First-principles data

Q: What does DFT-PBEsol give for Mo3ZrCN3 (No. 38) (in the unit cell of ZrNb3CN3)?
A: The density of states N(E) averaged over approximately E_F ± 0.2 eV is 0.627 states/eV per atom.